DFT results

Calculations on the reaction O-WCl4* + AlEt3 → O-WEtCl3* + AlEt2Cl (ligand swap with a co-reactant; following O-H* + WCl5 → O-WCl4* + HCl; the grafted W is bonded to one O and one OH of the surface) on α-cristobalite SiO2(101) with 4.9 single silanols per nm² (1.63 nm² cell) with transition-state theory on HSE06-D3(BJ)//r²SCAN+rVV10 (remark: not checked against measurements; a lower path may exist; the products lie above the transition state) yield a log10 k_ads→TS (k in s⁻¹) at 100 °C of 10.3, a log10 k_ads→TS (k in s⁻¹) at 200 °C of 10.7, a log10 k_ads→TS (k in s⁻¹) at 300 °C of 10.9 and a log10 k_ads→TS (k in s⁻¹) at 400 °C of 11.1. Calculations on the etch step (*N)2(*NH)SiH + HF(g) + HF(g) → (*N)(*NH)SiHF + *NH + HF(g) (HF breaking the Si-N back bond (to *N), with a second HF as the proton's relay) on β-Si3N4(0001) with 6.0 Si-H and 6.0 NH per nm² (cell area 1.50 nm²) with transition-state theory on RPBE//r²SCAN+rVV10 (remark: r2SCAN+rVV10 missed its lab check on barriers; the products lie above the transition state) yield a log10 of the elementary-step rate constant in s⁻¹ from the adsorbed state at T = 25 °C of -4.9, a log10 of the elementary-step rate constant in s⁻¹ from the adsorbed state at T = 250 °C of 2.4 and a log10 of the elementary-step rate constant in s⁻¹ from the adsorbed state at T = 600 °C of 6.3. Calculations on the etch step (*Ge)(*GeH)2GeH + HF(g) + H2O(g) → (*GeH)2GeHF + *GeH + H2O(g) (HF breaking the Ge-Ge back bond, with H2O as the proton's relay) on Ge(110) with a monolayer of H (one on each outermost Ge atom) (cell area 1.36 nm²) with transition-state theory on RPBE//r²SCAN+rVV10 (remark: r2SCAN+rVV10 missed its lab check on barriers; this method's largest rise lies between other states) yield a log10 of the elementary-step rate constant in s⁻¹ from the adsorbed state at T = 25 °C of -19.0 and a log10 of the elementary-step rate constant in s⁻¹ from the adsorbed state at T = 250 °C of -6.6.